| crystal | system | functional | remark | kinetic energy of the departing fragment along the normal (at 167.02 fs) [eV] | kinetic energy of the departing fragment along the normal (at 238.08 fs) [eV] | kinetic energy of the departing fragment along the normal (at 337.06 fs) [eV] | kinetic energy of the departing fragment along the normal (at 457.06 fs) [eV] |
|---|---|---|---|---|---|---|---|
| initially bare monoclinic HfO2(-111), then modified (O replaced by 2 Cl: 0.8 per nm²) | recoil ejection of HfCl2 from the surface, kick along the outward normal to the group HfCl2 as a whole with ligands that it shared with its neighbours, which has 5 Hf-O and 3 Cl-Hf bonds to the surface and whose Hf lies 1.77 Å below the highest atom, 1.31 nm² cell at 0 K, one trajectory after a recoil of 17.1 eV, the departing fragment being the kicked atoms with any ligands that hung on them, less any that have broken away | r2SCAN molecular dynamics | may be off, as the trajectory didn't conserve energy well | 1.07 | 0.47 | 0.27 | 0.26 |